Calculated properties

When glide on (111) with slip vector 1/2[1-10] in cadmium telluride [No. 216] (shuffle-type slip, both in-plane axes shortened by 2%) is calculated with LDA on r2SCAN geometries (remark: not checked against measurements), the unstable stacking energy, atoms relaxed laterally as well as along the fault normal is 365 mJ/m².
We ran HSE06 on r2SCAN geometries on glide on (111) with slip vector 1/2[1-10] in zinc sulfide [No. 216] (shuffle plane, 3% tension along the slip-plane normal, work done against that constant stress included) (remark: not checked against measurements) and found that its unstable stacking fault energy γ_usf with relaxation only normal to the slip plane is 937 mJ/m².
We ran HSE06 on r2SCAN geometries on glide on (111) with slip vector 1/2[1-10] in indium phosphide [No. 216] (shuffle-type slip, 2×10²⁰ e⁻/cm³ of free carriers) (remark: not checked against measurements) and found that its unstable stacking fault energy γ_usf with relaxation only normal to the slip plane is 1027 mJ/m².
When glide on (10-10) with slip vector 1/3[-12-10] in hafnium [No. 194] (2% biaxial tensile strain in the plane) is calculated with LDA on r2SCAN geometries (remark: not checked against measurements), the unstable stacking fault energy γ_usf with relaxation only normal to the slip plane is 426 mJ/m².